Calculated properties

tetragonal Al$_{2}$SnTe (I$\bar{4}$2d, #122); BEEF-vdW; conduction-band effective mass 0.07 m0
Zr2MoW3O16 (P1); r²SCAN (remark: doubtful); conduction-band effective mass 3.18 m0
monoclinic Mg$_{3}$Se$_{2}$Te (Cc, #9); r2SCAN+rVV10; conduction-band effective mass 0.20 m0
monoclinic InGa$_{2}$TeSe$_{2}$ (Cm, #8), free-standing 2D crystal, 2-layer slab; HSE12s; conduction-band effective mass 0.17 m0
Hf3Pt2Se10 (C2/m), sheet, 1 layer; r2SCAN+D3(BJ); conduction-band effective mass 0.82 m0
monoclinic Ba$_{2}$CaB$_{2}$S$_{6}$ (C2/m, #12); r²SCAN; conduction-band effective mass 0.82 m0
rhombohedral InGeTe$_{3}$ (R$\bar{3}$, #148), free-standing 2D crystal, 1 layer thick; r2SCAN+D3(BJ) (remark: doubtful); conduction-band effective mass 0.42 m0
Sc2BiSbO8 (Cmmm); r²SCAN; conduction-band effective mass 0.32 m0